[r2SCAN+rVV10] (2×1)-reconstructed Si0.5Ge0.5(100) with each dimer atom capped by one H, AsH3 adsorbed, 1.22 nm² cell (remark: one random arrangement of the alloy): nearest-neighbor distance from the molecule's As to surface H = 2.99 Å
[r2SCAN+rVV10] amorphous Al2O3 with 7.2 OH/nm², AsH3 adsorbed, 1.11 nm² cell (remark: one patch of a glass that a learned potential made; the slab has a lower form): nearest-neighbor distance from the molecule's As to surface H = 2.66 Å, net molecular charge in the adsorbed state (Bader partitioning) = 0.03 e